gas-phase reaction Hf(MeCp)2(CH3)2 + Si(O)(OSiH3)2 → Hf(OSi(OSiH3)2(cyclo[C(CH3)CHCHCHCH]))(MeCp)(CH3)2, second reactant: a molecular model of a silanone, which is an Si=O; surface modeled: silica by transition-state theory with Eckart tunneling on ωB97M-V//ωB97X-D3(BJ) (remark: not checked against measurements; a lower saddle may exist) => log₁₀ of the second-order rate constant (cm³ molecule⁻¹ s⁻¹) in the infinite-pressure limit at 100 °C -20.7, log₁₀ of the second-order rate constant (cm³ molecule⁻¹ s⁻¹) in the infinite-pressure limit at 200 °C -20.1, log₁₀ of the second-order rate constant (cm³ molecule⁻¹ s⁻¹) in the infinite-pressure limit at 300 °C -19.7, log₁₀ of the second-order rate constant (cm³ molecule⁻¹ s⁻¹) in the infinite-pressure limit at 400 °C -19.4
amorphous multicomponent oxide with In, Ga and Zn cations in a mole ratio of 5:1:6, O atom (neighbours In at 2.12 Å (which has 5 O), In at 2.15 Å (6 O), In at 2.21 Å (3 O); 3.06 Å from the defect) at an O vacancy with one H 2.1 Å away (charge -1; as H on metal; the missing O was bonded to 2 In and 2 Zn; the metals nearest to the vacant site are In at 1.4 Å, Zn at 2.2 Å, Zn at 2.6 Å, Zn at 2.7 Å and In at 2.7 Å) by HSE06 on r2SCAN geometries (remark: such values missed their lab check; a learned potential made the glass; the structure isn't a minimum in HSE06; it may ionize in a larger cell; metals trap two of the electrons, and in HSE06 such forms are almost never as stable as charge +1) => ¹⁷O quadrupolar coupling constant C_Q 4.63 MHz, EFG asymmetry parameter η 0.38